Computed values

| Formula | Symmetry | Case | Method | Result |
|---|---|---|---|---|
| Mn2Pd3 | I4/mmm, #139 | (110)-oriented surface | RPBE | WF 4.3 eV |
| MnFeGa | Pnma, #62 | (210)-oriented surface | RPBE | hydrogen adsorption energy calculated with the RPBE functional -0.62 eV |